First-principles data

Calculations on monoclinic Hf₀.₅Zr₀.₅O₂, space group P21/c, doped with samarium (6.25% of cation sites) and containing 1.56% compensating oxygen vacancies (stress-free, one quasi-random Hf15Zr15Sm2O63 cell) with r2SCAN+rVV10 yield an effective coordination number of O of 3.4 and a mean bond length of O of 2.139 Å.
With r2SCAN+rVV10, we obtain for zinc blende Al₀.₈₃Sc₀.₁₇N with substitutional O on 12.5% of anions, charge-compensated by cation vacancies on 4.17% of the cation sublattice (stress-free, one quasi-random Al38Sc8N42O6 cell) an effective coordination number of O of 2.7 and a mean bond length of O of 1.848 Å.
With r2SCAN+rVV10, we obtain for barium-doped Hf₀.₅Zr₀.₅O₂, antipolar orthorhombic phase (Pbca), 6.25% of cation sites doped, 3.12% of oxygen sites vacant as compensation (stress-free, one quasi-random Hf15Zr15Ba2O62 cell) an effective coordination number of O of 3.2 and a mean bond length of O of 2.133 Å.
Calculations on monoclinic (P21/c) HfO2 with La on 3.12% of the cation sites, Gd on 3.12% of the cation sites and compensating vacancies on 1.56% of the O sites (stress-free, one quasi-random Hf30LaGdO63 cell) with r2SCAN+rVV10 yield an effective coordination number of O of 3.4 and a mean bond length of O of 2.132 Å.